Calculated properties

Tl6SePo2 (C2/m) by HSE06 → electronic density of states near the Fermi level (within about 0.2 eV) 0.037 states/eV per atom